Computed values

When amorphous tantalum titanium tungsten oxide (Ta0.57Ti0.28W0.15O2.435) is calculated with r2SCAN+rVV10 (remark: a learned potential made the glass), the gravimetric density is 6.386 g/cm^3, the E-modulus is 82.4 GPa, the average cation CN is 5.53, the avg. bond length is 1.928 Å and the formation energy per atom (E_form) is -2.94 eV atom⁻¹.

When amorphous bismuth lead titanium oxide (Bi0.61Pb0.29Ti0.1O1.405) is calculated with r2SCAN with HSE06's shift (remark: a learned potential made the glass), the calculated band gap energy by the Tauc method is 2.96 eV and the refractive index n at λ = 633 nm is 2.336.

When amorphous Si72Zr22Ca6 oxynitride with 67% N is calculated with r²SCAN (remark: a learned potential made the glass), the static dielectric constant is 11.2.

We ran r²SCAN on amorphous Hf48Ti22La20Ba10 oxide (remark: a learned potential made the glass) and found that its static dielectric constant is 19.3.

When amorphous aluminum tantalum oxide (Al0.6Ta0.4O1.9) is calculated with r²SCAN (remark: a learned potential made the glass), the static dielectric constant is 10.5.

When amorphous lanthanum hafnium zirconium oxynitride (Hf/(La+Hf+Zr) = 0.14, Zr/(La+Hf+Zr) = 0.08, N/(N+O) = 0.2) is calculated with r2SCAN with HSE06's shift (remark: a learned potential made the glass), the calculated band gap energy by the Tauc method is 3.41 eV and the refractive index n at λ = 633 nm is 2.232.

When amorphous silicon boron zinc oxide (Si0.6B0.31Zn0.09O1.755) is calculated with r2SCAN with HSE06's shift (remark: a learned potential made the glass), the calculated band gap energy by the Tauc method is 6.55 eV and the refractive index n at λ = 633 nm is 1.491.

When amorphous Ni72La18W10 is calculated with r²SCAN (remark: a learned potential made the glass), the gravimetric density is 9.297 g/cm^3, the ⟨CN⟩ is 11.2, the avg. bond length is 2.717 Å and the formation energy per atom (E_form) is -0.0442 eV atom⁻¹.

When amorphous Hf67Lu33 oxynitride with 34% N is calculated with r2SCAN with HSE06's shift (remark: a learned potential made the glass), the calculated band gap energy by the Tauc method is 3.50 eV and the refractive index n at λ = 633 nm is 2.318.

We ran r2SCAN with HSE06's shift on amorphous Al48Si30B22 oxynitride with 29% N (remark: a learned potential made the glass) and found that its calculated band gap energy by the Tauc method is 5.45 eV and its refractive index n at λ = 633 nm is 1.741.

When amorphous Zn-Al-O (cation ratio Zn:Al = 80:20) is calculated with r²SCAN (remark: a learned potential made the glass), the static dielectric constant is 10.8.

We ran r²SCAN on amorphous aluminum yttrium silicon oxide (Al0.54Y0.36Si0.1O1.55) (remark: a learned potential made the glass) and found that its formation energy per atom (ΔEf) is -3.353 eV atom⁻¹.

We ran r2SCAN with HSE06's shift on amorphous As39Sb20Ge11Te30 (remark: a learned potential made the glass; this method failed a lab check: Tauc gap, between like materials) and found that its calculated band gap energy by the Tauc method is 0.611 eV.

When amorphous Fe81B13Co6 is calculated with r²SCAN (remark: a learned potential made the glass), the gravimetric density is 7.540 g/cm^3, the ⟨CN⟩ is 12.4, the avg. bond length is 2.508 Å and the formation energy per atom (E_form) is 0.0582 eV atom⁻¹.

We ran r2SCAN+rVV10 on amorphous silicon phosphorus zirconium oxide (Si0.68P0.19Zr0.13O2.095) (remark: a learned potential made the glass) and found that its gravimetric density is 2.582 g/cm^3, its E-modulus is 67.1 GPa, its average cation CN is 4.19, its avg. bond length is 1.675 Å and its formation energy per atom (E_form) is -2.92 eV atom⁻¹.

We ran r²SCAN on amorphous TaSiYON (16.1 at.% Ta, 14.3 at.% Si, 5.4 at.% Y, 38.5 at.% O and 25.7 at.% N) (remark: a learned potential made the glass) and found that its formation energy per atom (ΔEf) is -2.227 eV atom⁻¹.

We ran r2SCAN with HSE06's shift on amorphous SiAlON (36.1 at.% Si, 4.5 at.% Al, 20.8 at.% O and 38.7 at.% N) (remark: a learned potential made the glass) and found that its calculated band gap energy by the Tauc method is 5.14 eV and its refractive index n at λ = 633 nm is 1.884.

We ran r2SCAN+rVV10 on amorphous zinc silicon indium oxide (Zn0.64Si0.3In0.06O1.33) (remark: a learned potential made the glass) and found that its gravimetric density is 4.511 g/cm^3, its E-modulus is 86.2 GPa, its average cation CN is 4.23, its avg. bond length is 1.900 Å and its formation energy per atom (E_form) is -2.12 eV atom⁻¹.

When amorphous Se-Ge-Te (30 at.% Ge and 22 at.% Te, balance Se) is calculated with r2SCAN with HSE06's shift (remark: a learned potential made the glass; this method failed a lab check: Tauc gap, between like materials), the calculated band gap energy by the Tauc method is 1.22 eV.

We ran r2SCAN+rVV10 on amorphous zinc tungsten gallium oxide (Zn0.62W0.2Ga0.18O1.49) (remark: a learned potential made the glass) and found that its gravimetric density is 5.871 g/cm^3, its E-modulus is 73.6 GPa, its average cation CN is 4.50, its avg. bond length is 1.934 Å and its formation energy per atom (E_form) is -1.87 eV atom⁻¹.

When amorphous Cu-La-Mg (23 at.% La and 13 at.% Mg, balance Cu) is calculated with r²SCAN (remark: a learned potential made the glass), the gravimetric density is 6.697 g/cm^3, the avg. bond length is 2.925 Å and the formation energy per atom (E_form) is -0.0745 eV atom⁻¹.

We ran r²SCAN on amorphous S-Ge-Te (33 at.% Ge and 29 at.% Te, balance S) (remark: a learned potential made the glass) and found that its static dielectric constant is 13.5.

When amorphous Si-Al-O (cation ratio Si:Al = 78:22) is calculated with a learned potential, the specific mass is 2.263 g/cm^3, the number density of atoms is 67.82 atoms/nm³ and the average cation coordination is 4.013.

We ran a learned potential on amorphous Se-Sb-Ge (24 at.% Sb and 11.5 at.% Ge, balance Se) and found that its specific mass is 4.729 g/cm^3 and its number density of atoms is 32.17 atoms/nm³.